First-principles data

When C4 Hf1 Ti3 (No. 65) (-2% biaxial strain in the (001) plane) is calculated with DFT-r2SCAN, the maximum first-shell bond length around carbon is 2.236 Å and the strain perpendicular to the (001) plane is 1.075 %.

We ran DFT-r2SCAN on C3 Si7 (No. 8) (+0.8% biaxial strain in the (001) plane) and found that its maximum first-shell bond length around carbon is 2.017 Å and its strain perpendicular to the (001) plane is -0.444 %.

We ran DFT-r2SCAN on Ge3Si4C3 (Cm) (+1% biaxial strain in the (100) plane) and found that its maximum first-shell bond length around carbon is 2.073 Å and its strain perpendicular to the (100) plane is -0.646 %.

When aluminum tetraoxycarbide (No. 36) (+1% uniaxial strain along [100]) is calculated with DFT-HSE06, the maximum first-shell bond length around carbon is 1.958 Å and the mean transverse strain ε_trans is -0.349 %.

We ran HSE06+D3 on C6H10F6N2Si (No. 13) (at 8 GPa) and found that its maximum first-shell bond length around carbon is 1.435 Å and its volume change is -19.94 %.

When C1 N2 O1 Se2 (No. 19) (at 4 GPa) is calculated with r²SCAN+D3(BJ), the maximum first-shell bond length around carbon is 1.165 Å and the volume change is -16.52 %.

We ran DFT-r2SCAN on C2 Hf1 N2 Ti3 (No. 47) (-0.5% biaxial strain in the (001) plane) and found that its maximum first-shell bond length around carbon is 2.232 Å and its strain perpendicular to the (001) plane is 0.276 %.

We ran DFT-r2SCAN on C5 Cr1 Mo2 W2 (No. 38) (-3% biaxial strain in the (001) plane) and found that its maximum first-shell bond length around carbon is 2.185 Å and its strain perpendicular to the (001) plane is 1.894 %.